Simulation summary

## B1 magnesium monoxide, Ti on the Mg site adjacent to Na on the Mg site, charge 0, spin 1/2, about Cs symmetry, nucleus: Ti with 6 O at 1.98 to 2.12 Å, part of the defect and with the most spin
DD-PBE0 on HSE06 geometries results
remark: transition-metal guests' couplings missed their lab check; much of the isotropic part may be the PAW potential's error; the orbital term is left out, and may be large
isotropic HFCC of titanium-47: 44.9 MHz

## 4H-SiC [P63mc], Ti on Si's site next to interstitial C, 4H polytype, charge -1, spin 1/2, on the quasi-cubic site of Si, about Cs symmetry, nucleus: Ti with 5 C at 1.91 to 2.09 Å, part of the defect, 1.91 Å from the atom with the most spin
DD-PBE0 on HSE06 geometries results
remark: transition-metal guests' couplings missed their lab check; much of the isotropic part may be the PAW potential's error; the orbital term is left out, and may be large
isotropic HFCC of titanium-47: 7.14 MHz